Hf3ZrC2N2 (P-6m2)
functional: SevenNet-l3i5 (machine-learned potential)
volume per atom: 12.4 Å³/atom

CaNiSi (P4/nmm)
functional: OFR2
volume per atom: 18.1 Å³/atom

CuGeSb (P213)
functional: PBEsol
volume per atom: 19.1 Å³/atom

Cs2PoBrCl5 (I4mm)
functional: r2SCAN
volume per atom: 34.5 Å³/atom

BaMgZrSe4 (P4/nbm), +1.6% biaxial strain in the (001) plane
functional: r2SCAN
volume per atom: 33.5 Å³/atom

Y2MnRe3Al4C2 (Fmmm)
functional: r2SCAN+rVV10
volume per atom: 15.6 Å³/atom

HfSe2 (Pnma)
functional: PBEsol
volume per atom: 19.9 Å³/atom

Ag2CuSbS4 (I-42m)
functional: PBEsol
volume per atom: 21.7 Å³/atom

Al2TeSe4 (I4/m), under uniaxial strain of -3% in the [110] direction
functional: PBEsol
volume per atom: 24.6 Å³/atom

Y3PtZn2 (P4/mmm)
functional: r2SCAN
volume per atom: 22.1 Å³/atom

HfTi2VN4 (P3m1)
functional: MACE-MPA-0 (machine-learned potential)
volume per atom: 9.8 Å³/atom

SrGdAu2Ga2 (P-3m1)
functional: r2SCAN
volume per atom: 23.2 Å³/atom

LaNiPdAs2 (F222)
functional: HISS+SOC
volume per atom: 18.0 Å³/atom

K2PdF3Cl (Amm2)
functional: PET-MAD-S 1.6 (machine-learned potential)
volume per atom: 19.7 Å³/atom

GaAl4N2As3 (R3m)
functional: PET-OMat-S (machine-learned potential)
volume per atom: 17.9 Å³/atom

HgIn4Sb4S (R3m)
functional: CHGNet 0.3.0 (machine-learned potential)
volume per atom: 34.4 Å³/atom